Simulation summary

Within PBEsol, Au_3 on unpassivated Si(100) p(2×2) (buckled-dimer reconstruction) (most stable configuration found, no reaction with the surface) (remark: the same calculation in r2SCAN+rVV10 missed its lab check; may include a change of the surface itself; rests on an intact structure that is metastable against reacting with the surface) is found to have an Eb/n relative to isolated adatoms (positive = attractive) of 0.01 eV, an adatom detachment energy (one atom, final state an isolated adatom) of -0.08 eV, a formation energy per metal atom (reference: bulk metal) of 0.13 eV and a cluster binding energy per atom with respect to atoms in vacuum (> 0 if bound) of 3.60 eV. Rh_2/ML-MoS2 (ML = monolayer) (most stable configuration found, no reaction with the surface) was studied in rev-vdW-DF2 (remark: the same calculation in r2SCAN+rVV10 missed its lab check), where its Eb/n relative to isolated adatoms (positive = attractive) equals 0.35 eV, its adatom detachment energy (one atom, final state an isolated adatom) equals 0.71 eV, its formation energy per metal atom (reference: bulk metal) equals 2.48 eV and its cluster binding energy per atom with respect to atoms in vacuum (> 0 if bound) equals 3.63 eV. 2-atom Al cluster on the Cu(111) surface (most stable configuration found, no reaction with the surface) was studied in PBEsol (remark: the same calculation in r2SCAN+rVV10 missed its lab check), where its Eb/n relative to isolated adatoms (positive = attractive) equals 0.15 eV, its adatom detachment energy (one atom, final state an isolated adatom) equals 0.31 eV, its formation energy per metal atom (reference: bulk metal) equals 0.27 eV and its cluster binding energy per atom with respect to atoms in vacuum (> 0 if bound) equals 3.54 eV. Within r²SCAN+rVV10, a 5-atom Ir cluster on bare α-Al2O3(0001) (lowest form found, unreacted with the surface) (remark: this method missed its lab check) is found to have an Eb/n relative to isolated adatoms (positive = attractive) of 2.58 eV, an adatom detachment energy (one atom, final state an isolated adatom) of 3.30 eV, a formation energy per metal atom (reference: bulk metal) of 2.80 eV, a cluster binding energy per atom with respect to atoms in vacuum (> 0 if bound) of 4.78 eV and a ΔE of fission into supported clusters of size 3 and 2 of 3.57 eV.